According to GGA-PBEsol, Zr substituting for Ti in D019 Ti3In in P63/mmc (1 in 18) has an electronic density of states near the Fermi level (within about 0.4 eV) of 1.235 states/eV per atom.

At the r²SCAN level, substitutional Fe on the Si site (Fe_Si) in TaSi2 in No. 151 (1 of 18 replaced) shows an electronic density of states near the Fermi level (within about 0.4 eV) of 0.292 states/eV per atom, an electron spin polarization in an energy window around EF of -9.19 %, a total magnetic moment per cell of 3.164 μB and a maximum local spin moment of 2.905 μB.

At the r²SCAN level, In2ScAgPd2 in No. 107 shows an electronic density of states near the Fermi level (within about 0.4 eV) of 0.316 states/eV per atom and an excess enthalpy over a mechanical mixture of P4/mmm In2ScPd3 and P4/mmm In2ScAg3 of -5.778 meV/atom.

According to HISS, a neutral La interstitial in LaAu6Si2 in P4/mmm (36-atom cell) has an electronic density of states near the Fermi level (within about 0.4 eV) of 0.282 states/eV per atom.